We ran PBE on Sn3GeO8 (C2/m) and found that its hole mass (harmonic mean over directions) is 1.477 m_e.
We ran PBE on V<sub>2</sub>O<sub>5</sub> (No. 8) (remark: doubtful) and found that its hole mass (harmonic mean over directions) is 1.813 m_e.